Simulation summary

amorphous MoO3 with 4.1 OH per nm² (a model of molybdenum's native oxide), carrying the product of Ru(chd)(CO)3 → Ru(chd)(CO)2* + CO, reaction Ru(chd)(CO)2* + H2 → RuH(chd)(CO)2* + H* (with that H on an atom that held the fragment), supercell area 1.46 nm², p<sub>gas</sub> = 10 Pa
functional: transition-state theory on r2SCAN+rVV10
remark: not checked against measurements; a spin crossing wasn't calculated; one patch of a glass that a learned potential made; the precursor's own reaction is doubtful; the product can fall back, so it assumes a further step that takes 1 s
log10 of the net rate per site in s⁻¹, ignoring competing reactions (150 °C): -2.9
log10 of the net rate per site in s⁻¹, ignoring competing reactions (250 °C): -3.3
log10 of the net rate per site in s⁻¹, ignoring competing reactions (350 °C): -4.4
log10 of the net rate per site in s⁻¹, ignoring competing reactions (450 °C): -5.2

aminated monoclinic HfO<sub>2</sub>(001) surface with 3.8 NH<sub>2</sub> and 3.8 OH groups per nm² (all in bridging sites), reaction O-H* + HfCl4 → O-HfCl3* + HCl at a full inhibitor layer of butanethiol (bound by BuSH + NH2* → C4H9S* + NH3; 3.8 per nm²), supercell area 1.06 nm², p<sub>gas</sub> = 10 Pa
functional: transition-state theory on ωB97M-V//r2SCAN+rVV10
remark: not checked against measurements; from a constrained structure, not a true saddle; other bonds change too; the slab has a lower form; the top is only an upper limit; the top may be a constrained point on the way into the layer; with estimated vibrations
log10 of the net rate per site in s⁻¹, ignoring competing reactions (150 °C): -1.3
log10 of the net rate per site in s⁻¹, ignoring competing reactions (250 °C): -1.2
log10 of the net rate per site in s⁻¹, ignoring competing reactions (350 °C): -1.1

AlN(0001), with NH2 on three in four of the top Al atoms and NH3 on the rest, carrying the product of Ru(chd)(CO)3 → Ru(chd)(CO)2* + CO, reaction Ru(chd)(CO)2* + H2 → Ru(chd)(CO)2(H2) (which leaves the surface), supercell area 1.00 nm², p<sub>gas</sub> = 10 Pa
functional: transition-state theory on optB88-vdW//r2SCAN+rVV10
remark: not checked against measurements; a barrierless path may exist; the polar slab has an unscreened field; the surface rearranged as it relaxed
log10 of the net rate per site in s⁻¹, ignoring competing reactions (150 °C): 2.9
log10 of the net rate per site in s⁻¹, ignoring competing reactions (250 °C): 3.3
log10 of the net rate per site in s⁻¹, ignoring competing reactions (350 °C): 3.6
log10 of the net rate per site in s⁻¹, ignoring competing reactions (450 °C): 3.8

Si(100)-2×1:Cl, with a single Cl on every dimer atom, reaction Ru(tmm)(CO)3 → Ru(tmm)(CO)2* + CO (Ru(tmm)(CO)3 = tricarbonyl(trimethylenemethane)ruthenium), supercell area 1.18 nm², p<sub>gas</sub> = 10 Pa
functional: transition-state theory on rev-vdW-DF2//r2SCAN+rVV10
remark: this method missed its lab check on sticking probabilities
log10 of the net rate per site in s⁻¹, ignoring competing reactions (150 °C): -18.0
log10 of the net rate per site in s⁻¹, ignoring competing reactions (250 °C): -14.3
log10 of the net rate per site in s⁻¹, ignoring competing reactions (350 °C): -11.8
log10 of the net rate per site in s⁻¹, ignoring competing reactions (450 °C): -10.0

bare copper(111), reaction [C6H6N]* + AlCl3 → Cl* + [C6H6N]AlCl2 at a full inhibitor layer of aniline (bound by aniline → C6H6N* + ½ H2; 5.4 per nm²), less one molecule per cell,, supercell area 1.48 nm², p<sub>gas</sub> = 10 Pa
functional: transition-state theory on rev-vdW-DF2//r2SCAN+rVV10
remark: not checked against measurements; a lower path may exist; with estimated vibrations
log10 of the net rate per site in s⁻¹, ignoring competing reactions (150 °C): -3.9
log10 of the net rate per site in s⁻¹, ignoring competing reactions (250 °C): -3.1
log10 of the net rate per site in s⁻¹, ignoring competing reactions (350 °C): -2.4

model Ru native oxide: disordered RuO<sub>2</sub> overlayer on Ru(0001), 3.8 OH per nm², reaction Ta(NMe2)5 → C10H29N5Ta* + H* (by C-H scission; Ta(NMe2)5 = pentakis(dimethylamido)tantalum), supercell area 1.57 nm², p<sub>gas</sub> = 10 Pa
functional: transition-state theory on rev-vdW-DF2//r2SCAN+rVV10
remark: this method missed its lab check on sticking probabilities; its electronic state is in doubt; one patch of a glass that a learned potential made; other bonds change too; the product can fall back, so it assumes a further step that takes 1 s; with estimated vibrations
log10 of the net rate per site in s⁻¹, ignoring competing reactions (150 °C): -10.3
log10 of the net rate per site in s⁻¹, ignoring competing reactions (250 °C): -8.4
log10 of the net rate per site in s⁻¹, ignoring competing reactions (350 °C): -9.1
log10 of the net rate per site in s⁻¹, ignoring competing reactions (450 °C): -10.2

hydroxylated monoclinic ZrO2(-111), with 4.5 bridging OH per nm², carrying the product of O-H* + Ru(PhEt)(Et-chd) → O-Ru(PhEt)(Et-chd·H)*, reaction Ru(PhEt)(Et-chd·H)* + H2 → Ru(Et-chd·H)(H2)* + PhEt (with further changes of bonds, with the co-reactant's H-H bond parted), 1.33 nm² cell, gas at 10 Pa
functional: transition-state theory on rev-vdW-DF2//r2SCAN+rVV10
remark: not checked against measurements; a lower path may exist; an unconfirmed saddle; other bonds change too; the saddle may be that of another motion; with estimated vibrations
log10 of the net rate per site in s⁻¹, ignoring competing reactions (150 °C): -13.4
log10 of the net rate per site in s⁻¹, ignoring competing reactions (250 °C): -10.4
log10 of the net rate per site in s⁻¹, ignoring competing reactions (350 °C): -8.3
log10 of the net rate per site in s⁻¹, ignoring competing reactions (450 °C): -6.8

bare tungsten(110), reaction C7H18NO2Si* → C3H8N* + C4H10O2Si* at a full inhibitor layer of (3-aminopropyl)triethoxysilane (bound by APTES → SiC7H18NO2* + C2H5O*; 1.3 per nm²), 1.48 nm² surface unit cell
functional: transition-state theory on rev-vdW-DF2//r2SCAN+rVV10
remark: r2SCAN+rVV10 missed its lab check on layers' densities and losses; faster ways of decomposing weren't searched; the product can fall back, so it assumes a further step that takes 1 s; the products may lie far above their lowest places; with estimated vibrations
log10 of the net rate per site in s⁻¹, ignoring competing reactions (150 °C): -0.6
log10 of the net rate per site in s⁻¹, ignoring competing reactions (250 °C): -0.6
log10 of the net rate per site in s⁻¹, ignoring competing reactions (350 °C): -0.5
log10 of the net rate per site in s⁻¹, ignoring competing reactions (450 °C): -0.5

β-Si<sub>3</sub>N<sub>4</sub>(0001) slab with surface densities of 6.0 nm⁻² for Cl and 6.0 nm⁻² for NH, reaction MoCl5 → MoCl4(Cl)* + Cl* (in which the surface's Si-Cl bond parts, with what it took from the surface in brackets), supercell area 1.50 nm², p<sub>gas</sub> = 10 Pa
functional: transition-state theory on optB88-vdW//r2SCAN+rVV10
remark: r2SCAN+rVV10 missed its lab check on sticking probabilities
log10 of the net rate per site in s⁻¹, ignoring competing reactions (150 °C): -16.2
log10 of the net rate per site in s⁻¹, ignoring competing reactions (250 °C): -13.3
log10 of the net rate per site in s⁻¹, ignoring competing reactions (350 °C): -11.3
log10 of the net rate per site in s⁻¹, ignoring competing reactions (450 °C): -10.2

amorphous Ta2O5 with 4.7 OH per nm², reaction Ru(PhEt)(Et-chd) → RuC8H12* + C8H10* (and then C8H10 leaves to the gas; Ru(PhEt)(Et-chd) = (1-ethyl-1,4-cyclohexadiene)(ethylbenzene)ruthenium), 1.27 nm² cell, gas at 10 Pa
functional: transition-state theory on r2SCAN+rVV10
remark: this method missed its lab check on sticking probabilities; a lower path may exist; an upper limit; crowded by its periodic images; one patch of a glass that a learned potential made; the saddle may be that of another motion; the slab has a lower form
log10 of the net rate per site in s⁻¹, ignoring competing reactions (150 °C): -7.1
log10 of the net rate per site in s⁻¹, ignoring competing reactions (250 °C): -4.6
log10 of the net rate per site in s⁻¹, ignoring competing reactions (350 °C): -4.0
log10 of the net rate per site in s⁻¹, ignoring competing reactions (450 °C): -3.6

clean (100)-oriented TiN surface, reaction Ru(EtCp)2 → C14H17Ru* + H* (by C-H scission, on the surface's metal atoms; Ru(EtCp)2 = bis(ethylcyclopentadienyl)ruthenium) at a full inhibitor layer of diethyl disulfide (bound by Et2S2 → 2 C2H5S*; 2.8 per nm²), less one molecule per cell,, supercell area 1.78 nm², p<sub>gas</sub> = 10 Pa
functional: transition-state theory on optB88-vdW//r2SCAN+rVV10
remark: not checked against measurements; assumes that the H is carried off; other bonds change too; with estimated vibrations
log10 of the net rate per site in s⁻¹, ignoring competing reactions (150 °C): -13.4
log10 of the net rate per site in s⁻¹, ignoring competing reactions (250 °C): -11.0
log10 of the net rate per site in s⁻¹, ignoring competing reactions (350 °C): -9.4

amorphous SiO2 with 4.1 OH per nm², reaction O-[C5H10F3Si]* + HfCl4 → O-HfCl3* + [C5H10F3Si]Cl at a full inhibitor layer of (dimethylamino)dimethyl(3,3,3-trifluoropropyl)silane (bound by SiMe2(C2H4CF3)(NMe2) + H* → SiC5H10F3* + C2H7N; 2.1 per nm²), 1.45 nm² cell, gas at 10 Pa
functional: transition-state theory on ωB97M-V//r2SCAN+rVV10
remark: not checked against measurements; one patch of a glass that a learned potential made; the slab has a lower form; with estimated vibrations
log10 of the net rate per site in s⁻¹, ignoring competing reactions (150 °C): -13.4
log10 of the net rate per site in s⁻¹, ignoring competing reactions (250 °C): -10.9
log10 of the net rate per site in s⁻¹, ignoring competing reactions (350 °C): -9.2

bare ruthenium(0001), reaction C2F3O2* + H2 → CF3COOH + H* at a full inhibitor layer of CF3COOH (bound by CF3COOH → C2O2F3* + ½ H2; 6.3 per nm²), supercell area 1.57 nm², p<sub>gas</sub> = 10 Pa
functional: transition-state theory on r2SCAN+rVV10
remark: this method missed its lab check on layers' densities and losses; the loss may only thin the layer
log10 of the net rate per site in s⁻¹, ignoring competing reactions (150 °C): -1.3
log10 of the net rate per site in s⁻¹, ignoring competing reactions (250 °C): -0.6
log10 of the net rate per site in s⁻¹, ignoring competing reactions (350 °C): -0.1
log10 of the net rate per site in s⁻¹, ignoring competing reactions (450 °C): 0.2

amorphous Al2O3 with 7.2 OH per nm², carrying the product of O-H* + Ru(acac)2(CO)2 → O-Ru(acac)(CO)2* + Hacac, reaction Ru(acac)(CO)2* + H2 → RuH(CO)2* + Hacac, supercell area 2.22 nm², p<sub>gas</sub> = 10 Pa
functional: transition-state theory on optB88-vdW//r2SCAN+rVV10
remark: not checked against measurements; one patch of a glass that a learned potential made; the slab has a lower form
log10 of the net rate per site in s⁻¹, ignoring competing reactions (150 °C): -2.4
log10 of the net rate per site in s⁻¹, ignoring competing reactions (250 °C): -1.5
log10 of the net rate per site in s⁻¹, ignoring competing reactions (350 °C): -0.9
log10 of the net rate per site in s⁻¹, ignoring competing reactions (450 °C): -0.4